Calculated properties

| formula | method | remark | result | expt. |
|---|---|---|---|---|
| interface of β-(AlₓGa₁₋ₓ)₂O₃ (x = 0.125) with β-(InₓGa₁₋ₓ)₂O₃ (x = 0.125) on β-Al₀.₂₅Ga₁.₇₅O₃(−201) | a dielectric-dependent hybrid+SOC | - | CBO (β-In₀.₂₅Ga₁.₇₅O₃ relative to β-Al₀.₂₅Ga₁.₇₅O₃) -0.245 eV; calculated bandgap of β-Al₀.₂₅Ga₁.₇₅O₃ 5.306 eV; calculated bandgap of β-In₀.₂₅Ga₁.₇₅O₃ 4.901 eV | - |
| junction between KTa0.5Nb0.5O3 and BiAl0.5Y0.5O3, (001) orientation, at the in-plane lattice constant of SrTiO3 | a dielectric-dependent hybrid+SOC | this method failed a lab check: barrier for electrons | CBO (BiAl₀.₅Y₀.₅O₃ relative to KTa₀.₅Nb₀.₅O₃) 0.334 eV | - |
| interface of SrₓPb₁₋ₓTiO₃ (x = 0.5) with LaₓBi₁₋ₓScO₃ (x = 0.5) on Sr₀.₅Pb₀.₅TiO₃(001) | a dielectric-dependent hybrid+SOC | this method failed a lab check: barrier for electrons | CBO (La₀.₅Bi₀.₅ScO₃ relative to Sr₀.₅Pb₀.₅TiO₃) 1.070 eV | - |
| In0.0625Ga0.9375As0.8125Sb0.1875/AlAs on GaAs(001) | HSE06+SOC | - | CBO (AlAs relative to In₀.₀₆₂₅Ga₀.₉₃₇₅As₀.₈₁₂₅Sb₀.₁₈₇₅) 0.182 eV; VBO (In₀.₀₆₂₅Ga₀.₉₃₇₅As₀.₈₁₂₅Sb₀.₁₈₇₅ relative to AlAs) 0.906 eV; calculated bandgap of In₀.₀₆₂₅Ga₀.₉₃₇₅As₀.₈₁₂₅Sb₀.₁₈₇₅ 0.884 eV; calculated bandgap of AlAs 1.971 eV | - |
| interface of GaAs₁₋ₓSbₓ (x = 0.25) with AlAs₁₋ₓSbₓ (x = 0.1875) on GaAs₀.₇₅Sb₀.₂₅(001) | HSE06+SOC | - | CBO (AlAs₀.₈₁₂₅Sb₀.₁₈₇₅ relative to GaAs₀.₇₅Sb₀.₂₅) 0.222 eV; VBO (GaAs₀.₇₅Sb₀.₂₅ relative to AlAs₀.₈₁₂₅Sb₀.₁₈₇₅) 0.556 eV; calculated bandgap of GaAs₀.₇₅Sb₀.₂₅ 0.863 eV; calculated bandgap of AlAs₀.₈₁₂₅Sb₀.₁₈₇₅ 1.640 eV | - |
| interface of GaSb with In₀.₄₃₇₅Al₀.₅₆₂₅As₀.₈₁₂₅Sb₀.₁₈₇₅ on AlAs₀.₃₁₂₅Sb₀.₆₈₇₅(001) | HSE06+SOC | - | CBO (In₀.₄₃₇₅Al₀.₅₆₂₅As₀.₈₁₂₅Sb₀.₁₈₇₅ relative to GaSb) -0.270 eV; VBO (GaSb relative to In₀.₄₃₇₅Al₀.₅₆₂₅As₀.₈₁₂₅Sb₀.₁₈₇₅) 0.774 eV; calculated bandgap of GaSb 0.671 eV; calculated bandgap of In₀.₄₃₇₅Al₀.₅₆₂₅As₀.₈₁₂₅Sb₀.₁₈₇₅ 1.176 eV | - |
| CdS0.0625Se0.9375/Hg0.3125Cd0.6875Se on GaSb(001) | HSE06+SOC | - | CBO (Hg₀.₃₁₂₅Cd₀.₆₈₇₅Se relative to CdS₀.₀₆₂₅Se₀.₉₃₇₅) -0.386 eV; VBO (CdS₀.₀₆₂₅Se₀.₉₃₇₅ relative to Hg₀.₃₁₂₅Cd₀.₆₈₇₅Se) -0.221 eV; calculated bandgap of CdS₀.₀₆₂₅Se₀.₉₃₇₅ 1.412 eV; calculated bandgap of Hg₀.₃₁₂₅Cd₀.₆₈₇₅Se 0.804 eV | - |
| interface of AlₓGa₁₋ₓN (x = 0.625) with AlₓGa₁₋ₓN (x = 0.75) on AlN(0001) | HSE06+SOC | - | CBO (Al₀.₇₅Ga₀.₂₅N relative to Al₀.₆₂₅Ga₀.₃₇₅N) 0.196 eV; calculated bandgap of Al₀.₆₂₅Ga₀.₃₇₅N 4.692 eV; calculated bandgap of Al₀.₇₅Ga₀.₂₅N 5.042 eV | - |
| interface of In₀.₁₂₅Al₀.₂₅Ga₀.₆₂₅P₀.₁₂₅Sb₀.₈₇₅ with GaSb on AlAs₀.₁₂₅Sb₀.₈₇₅(001) | HSE06+SOC | - | CBO (GaSb relative to In₀.₁₂₅Al₀.₂₅Ga₀.₆₂₅P₀.₁₂₅Sb₀.₈₇₅) -0.097 eV; VBO (In₀.₁₂₅Al₀.₂₅Ga₀.₆₂₅P₀.₁₂₅Sb₀.₈₇₅ relative to GaSb) -0.157 eV; calculated bandgap of In₀.₁₂₅Al₀.₂₅Ga₀.₆₂₅P₀.₁₂₅Sb₀.₈₇₅ 0.852 eV; calculated bandgap of GaSb 0.598 eV | - |
| interface of PbHfₓTi₁₋ₓO₃ (x = 0.5) with LaAlₓLu₁₋ₓO₃ (x = 0.5) on PbHf₀.₅Ti₀.₅O₃(001) | a dielectric-dependent hybrid+SOC | this method failed a lab check: barrier for electrons | CBO (LaAl₀.₅Lu₀.₅O₃ relative to PbHf₀.₅Ti₀.₅O₃) 2.404 eV | - |
| interface of Cd₀.₈₁₂₅Mg₀.₁₈₇₅S₀.₈₁₂₅Te₀.₁₈₇₅ with ZnₓMg₁₋ₓSe (x = 0.5625) on InP(110) | HSE06+SOC | - | CBO (Zn₀.₅₆₂₅Mg₀.₄₃₇₅Se relative to Cd₀.₈₁₂₅Mg₀.₁₈₇₅S₀.₈₁₂₅Te₀.₁₈₇₅) 0.533 eV; VBO (Cd₀.₈₁₂₅Mg₀.₁₈₇₅S₀.₈₁₂₅Te₀.₁₈₇₅ relative to Zn₀.₅₆₂₅Mg₀.₄₃₇₅Se) 0.159 eV; calculated bandgap of Cd₀.₈₁₂₅Mg₀.₁₈₇₅S₀.₈₁₂₅Te₀.₁₈₇₅ 1.872 eV; calculated bandgap of Zn₀.₅₆₂₅Mg₀.₄₃₇₅Se 2.563 eV | - |
| interface of LaGaO₃ with YₓBi₁₋ₓScO₃ (x = 0.5) on Y₀.₅Bi₀.₅ScO₃(001) | a dielectric-dependent hybrid+SOC | this method failed a lab check: barrier for electrons | CBO (Y₀.₅Bi₀.₅ScO₃ relative to LaGaO₃) -0.383 eV | - |
| interface of InSb with In₀.₆₂₅Al₀.₀₆₂₅Ga₀.₃₁₂₅Sb on InSb(001) | HSE06+SOC | a layer has next to no gap | CBO (In₀.₆₂₅Al₀.₀₆₂₅Ga₀.₃₁₂₅Sb relative to InSb) -0.048 eV; VBO (InSb relative to In₀.₆₂₅Al₀.₀₆₂₅Ga₀.₃₁₂₅Sb) -0.066 eV; calculated bandgap of InSb 0.077 eV; calculated bandgap of In₀.₆₂₅Al₀.₀₆₂₅Ga₀.₃₁₂₅Sb -0.037 eV | - |
| interface of AlP with GaP on AlP(001) | HSE06+SOC | - | CBO (GaP relative to AlP) 0.533 eV; VBO (AlP relative to GaP) -0.634 eV; calculated bandgap of AlP 2.250 eV; calculated bandgap of GaP 2.149 eV | the interface of AlP with GaP (zincblende): valence band offset 0.55 eV (GaP's edge is the higher) |
| interface of GaP₁₋ₓSbₓ (x = 0.1875) with MgS₁₋ₓSeₓ (x = 0.4375) on GaAs(110) | HSE06+SOC | this method failed a lab check: barrier for electrons | CBO (MgS₀.₅₆₂₅Se₀.₄₃₇₅ relative to GaP₀.₈₁₂₅Sb₀.₁₈₇₅) 0.249 eV | - |
| interface of Al₀.₆₈₇₅Ga₀.₃₁₂₅As₀.₁₈₇₅Sb₀.₈₁₂₅ with InAs on InAs(001) | HSE06+SOC | - | CBO (InAs relative to Al₀.₆₈₇₅Ga₀.₃₁₂₅As₀.₁₈₇₅Sb₀.₈₁₂₅) -1.332 eV; VBO (Al₀.₆₈₇₅Ga₀.₃₁₂₅As₀.₁₈₇₅Sb₀.₈₁₂₅ relative to InAs) 0.252 eV; calculated bandgap of Al₀.₆₈₇₅Ga₀.₃₁₂₅As₀.₁₈₇₅Sb₀.₈₁₂₅ 1.379 eV; calculated bandgap of InAs 0.300 eV | - |